A Pb substitutional on Al (Pb_Al) in wurtzite aluminum phosphide (1 of 18 replaced) was studied in rSCAN (remark: doubtful: it includes the strain energy of another functional's geometry), where its substitution energy equals 2.81 eV.

Within PBE+D3(BJ), an I substitutional on Se (I_Se) (site 1 of 3) in Hf2TiS3Se3 in No. 156 (1 of 12 replaced) is found to have a substitution energy of -0.26 eV.

An Al substitutional on Ga (Al_Ga) (site 2 of 2) in InGa2N3 in No. 186 (1 of 12 replaced) was studied in GGA-PBEsol, where its substitution energy equals -1.65 eV.

Within SevenNet-0 (machine-learned potential), a Pb substitutional on Bi (Pb_Bi) in a sheet of BiSbSeTe2 (1 of 4 replaced) is found to have a substitution energy of -0.05 eV.

Within SevenNet-l3i5 (machine-learned potential), an Al substitutional on Cu (Al_Cu) in Sn3CuO4 in No. 99 (1 of 4 replaced) (remark: doubtful: it includes the strain energy of another functional's geometry) is found to have a substitution energy of -3.79 eV.

Within r²SCAN, an Al substitutional on Sn (Al_Sn) in beta-tin nitride (1 of 12 replaced) (remark: doubtful) is found to have a substitution energy of -1.75 eV.

Within PBE+D3(BJ), an I substitutional on Se (I_Se) (next to 3 Sn) in ZrSn3Se8 in No. 164 (1 of 24 replaced) is found to have a substitution energy of -0.46 eV.

Within PET-OMAD-S (machine-learned potential), Ge substituting for Al in GaAlAsSb in R3m (1 in 7) is found to have a substitution energy of 1.12 eV.

Within r²SCAN, a Bi substitutional on Se (Bi_Se) in a sheet of GaSe (gallium selenide) (1 of 18 replaced) (remark: doubtful: it includes the strain energy of another functional's geometry) is found to have a substitution energy of 2.65 eV.

A Mo substitutional on Nb (Mo_Nb) in C11b niobium disilicide (1 of 9 replaced) was studied in PET-OMat-S (machine-learned potential), where its substitution energy equals -0.22 eV.

Rubidium substituting for potassium in KAu4Sn2 intermetallic in I4/mcm, no. 140 (1 out of 4) was studied in PET-OMAD-S (machine-learned potential), where its substitution energy equals 0.15 eV.

Within PET-OMat-S (machine-learned potential), a Sn substitutional on Sb (Sn_Sb) in Ir2SbAsS2 in No. 4 (1 of 4 replaced) is found to have a substitution energy of 0.46 eV.

A Cd substitutional on Li (Cd_Li) (3-fold site) in LiCaSn in No. 187 (1 of 12 replaced) was studied in rev-vdW-DF2 (remark: doubtful: it includes the strain energy of another functional's geometry), where its substitution energy equals -0.12 eV.

A Cl substitutional on Se (Cl_Se) (site 3 of 6) in ordered PtS0.25Se1.5Te0.25 in No. 156 (1 of 24 replaced) was studied in PBE+D3(BJ), where its substitution energy equals 0.44 eV.

A Cd substitutional on Al (Cd_Al) (site 1 of 3) in ordered Ga0.25Al0.75N in No. 6 (1 of 12 replaced) was studied in GGA-PBEsol, where its substitution energy equals 5.80 eV.

Within GGA-PBEsol, a Zn substitutional on Cu (Zn_Cu) (site 1 of 2) in famatinite-type Cu3AsSe4 (1 of 12 replaced) is found to have a substitution energy of -0.59 eV.